MACE-MPA-0 (machine-learned potential) run on LuGaO3 in C2/m finished: softest optical mode frequency at q = 0 (negative if unstable) = -78.95 cm⁻¹
Stillinger-Weber (force field) run on CdHg3Se4 in P-43m, -1.5% biaxial strain in the (001) plane, other dimensions held finished: softest optical mode frequency at q = 0 (negative if unstable) = 66.18 cm⁻¹
PBE run on Hf2PtCu in P4/mmm finished: softest optical mode frequency at q = 0 (negative if unstable) = 80.61 cm⁻¹
GFN1-xTB (tight binding) run on molybdenum disulfide, two-dimensional (2D) nanosheet, -1.5% uniaxial strain along a shortest lattice vector finished: softest optical mode frequency at q = 0 (negative if unstable) = 241.6 cm⁻¹
PBEsol run on Zr2Ga in I4/mcm, on the lattice of Zr2Ni finished: softest optical mode frequency at q = 0 (negative if unstable) = 103.7 cm⁻¹
r²SCAN run on In2GaPSb2 in I-4m2 finished: softest optical mode frequency at q = 0 (negative if unstable) = 48.32 cm⁻¹
Tersoff (force field) run on lonsdaleite germanium, +1.6% uniaxial strain along [11-20] finished: softest optical mode frequency at q = 0 (negative if unstable) = 108.9 cm⁻¹
PBE run on LiH2OCl in Cmcm finished: softest optical mode frequency at q = 0 (negative if unstable) = 89.99 cm⁻¹
PET-OMAD-S (machine-learned potential) run on NaLiCl2 in Amm2 finished: softest optical mode frequency at q = 0 (negative if unstable) = 39.09 cm⁻¹
PET-OMat-S (machine-learned potential) run on In4AlN4As in Imm2 finished: softest optical mode frequency at q = 0 (negative if unstable) = 43.61 cm⁻¹
PBE run on Ta2W3 in C2/m finished: softest optical mode frequency at q = 0 (negative if unstable) = 125.5 cm⁻¹
SevenNet-l3i5 (machine-learned potential) run on RuMnO4 in Pmmm finished: softest optical mode frequency at q = 0 (negative if unstable) = 75.48 cm⁻¹
PET-OMat-S+D3(BJ) (machine-learned potential) run on CdCl2-type nickel chloride in R-3m, -2% biaxial strain in the (0001) plane finished: softest optical mode frequency at q = 0 (negative if unstable) = 174.3 cm⁻¹
PBE run on Pb2SnTiO6 in P4mm finished: softest optical mode frequency at q = 0 (negative if unstable) = 20.62 cm⁻¹, mean high-frequency relative permittivity = 6.201, long-wavelength refractive index n∞ averaged over polarisation directions = 2.490, linear birefringence (e-ray index minus o-ray index) = -0.097
PBE run on HfTiO4 in I-4m2, at 5 GPa (remark: doubtful) finished: softest optical mode frequency at q = 0 (negative if unstable) = -99.45 cm⁻¹
PET-OMat-S (machine-learned potential) run on La2MoO6 in P-31m finished: softest optical mode frequency at q = 0 (negative if unstable) = -121.1 cm⁻¹
PBE run on layered hexagonal aluminum nitride in P63/mmc, -0.75% biaxial strain in the (10-10) plane finished: softest optical mode frequency at q = 0 (negative if unstable) = 251.4 cm⁻¹, mean high-frequency relative permittivity = 4.653, long-wavelength refractive index n∞ averaged over polarisation directions = 2.157 [experimental value: unstrained AlN (P63mc): electronic permittivity 4.6, refractive index 2.1 (infrared)]
r²SCAN run on marcasite-type RuAs2 in Pnnm, +1.5% uniaxial strain along [010] finished: softest optical mode frequency at q = 0 (negative if unstable) = 133.7 cm⁻¹
LDA run on Na3OCl in Pm-3m, +2% biaxial strain in the (001) plane finished: softest optical mode frequency at q = 0 (negative if unstable) = 65.30 cm⁻¹, mean high-frequency relative permittivity = 2.976, long-wavelength refractive index n∞ averaged over polarisation directions = 1.725, linear birefringence (e-ray index minus o-ray index) = -0.006
r²SCAN run on CaF2-type platinum dialuminide finished: softest optical mode frequency at q = 0 (negative if unstable) = 239.5 cm⁻¹
PET-OMat-S (machine-learned potential) run on GeSiO4 in P21, -0.5% biaxial strain in the (001) plane finished: softest optical mode frequency at q = 0 (negative if unstable) = 64.68 cm⁻¹
SevenNet-0 (machine-learned potential) run on B20 iron monosilicide, -3% uniaxial strain along [001] finished: softest optical mode frequency at q = 0 (negative if unstable) = 112.3 cm⁻¹
PET-OMat-S (machine-learned potential) run on TaNbN2 in Pmm2 finished: softest optical mode frequency at q = 0 (negative if unstable) = 198.8 cm⁻¹
PBEsol run on Al3PAs2 in P3m1 finished: softest optical mode frequency at q = 0 (negative if unstable) = 65.34 cm⁻¹, mean high-frequency relative permittivity = 9.117, long-wavelength refractive index n∞ averaged over polarisation directions = 3.019, linear birefringence (e-ray index minus o-ray index) = -0.005